Calculated properties

* cubic double perovskite Sr₂CaWO₆: r2SCAN K0 129 GPa
* trigonal HfTaCAs in P-3m1, trigonal: r2SCAN K0 206 GPa
* tetragonal SrMgBiH in P4/nmm, tetragonal: r2SCAN K0 35 GPa
* tetragonal Sc₄AgZn₅ in P4/mmm, tetragonal: r2SCAN K0 86 GPa
* Ba2Au3Sn4As in P-4m2: r2SCAN K0 62 GPa
* hcp Sc in P63/mmc: r2SCAN K0 57 GPa [experiment: bulk modulus 56.6 GPa (α, close-packed hexagonal, 300 K)]
* monoclinic Ba₂Mg₃Zn₂ in C2/m, monoclinic: r2SCAN K0 26 GPa
* monoclinic Y₂Mn₂C₃ in C2/m, monoclinic: r2SCAN K0 135 GPa
* monoclinic Ag₂RhF₈ in C2/m, monoclinic: r2SCAN K0 38 GPa
* monoclinic Sb₂OSeS in C2/m, monoclinic: r²SCAN+rVV10 K0 30 GPa
* monoclinic CrV₃O₉ in C2/c, monoclinic: r²SCAN+U K0 44 GPa
* TiSbS4 in P2/m: r²SCAN+rVV10 K0 37 GPa
* orthorhombic MgRu₃B₄ in Cmcm, orthorhombic: r2SCAN K0 255 GPa
* orthorhombic MnNi₅ in Amm2, orthorhombic: r2SCAN K0 190 GPa
* trigonal SrB₁₂H₁₂ in P31c, trigonal: r2SCAN K0 22 GPa
* RuZn2Si in P63/mmc: r2SCAN K0 148 GPa
* orthorhombic Nb₂Ni₃S₈ in Pbam, orthorhombic: r2SCAN K0 36 GPa
* tetragonal Zr₃C₂N in I4/mmm, tetragonal: r2SCAN K0 243 GPa
* CaB9N in R-3m: r2SCAN K0 212 GPa
* monoclinic C₁₀H₈MnO₆ in C2/c, monoclinic: r²SCAN+rVV10 K0 15 GPa
* cubic Sr₃Co₄Ge₄ in I-43m, cubic: r2SCAN K0 73 GPa
* trigonal YCdInCl₆ in P-31c, trigonal: r²SCAN+rVV10 K0 20 GPa
* orthorhombic V₂CrSi₆ in C222, orthorhombic: r2SCAN K0 186 GPa
* orthorhombic Fe₁₃Ga₃ in Amm2, orthorhombic: r2SCAN K0 155 GPa
* monoclinic Sr₅CaSb₄ in C2/m, monoclinic: r²SCAN+rVV10 K0 29 GPa
* tetragonal CaHfTiPt₂ in I-4m2, tetragonal: r2SCAN K0 120 GPa
* tetragonal MgCdTe₂ in I-42d, tetragonal: r²SCAN+rVV10 K0 40 GPa
* Ba6PtCu in R-3: r2SCAN K0 13 GPa
* orthorhombic Ti₃V₃Pd₂ in Pmm2, orthorhombic: r2SCAN K0 154 GPa
* triclinic Sr₄HfZr₃O₁₂ in P-1, triclinic: r2SCAN K0 162 GPa
* EuMg2Sb2 in P-3m1: r²SCAN+rVV10 K0 44 GPa
* tetragonal FeRh₄Zn₂Ga in P4/mmm, tetragonal: r2SCAN K0 208 GPa